We ran r2SCAN+rVV10 on PbGdAgTe3 (P2_1/m) and found that its magnitude of ms(Gd) with SOC is 7.00 μ_B.

We ran r2SCAN on Mn2Pd4Pt3 (C2/m) and found that its magnitude of ms(Mn) with SOC is 4.12 μ_B.